Q: What does MACE-MPA-0 (machine-learned potential) give for MgZn2P2 in P-3m1?
A: The shear modulus (VRH average) is 29.84 GPa, the aggregate Young's modulus Y (VRH) is 79.23 GPa, the C11 is 135.6 GPa, the C12 is 65.80 GPa, the C13 is 45.62 GPa and the C33 is 111.7 GPa.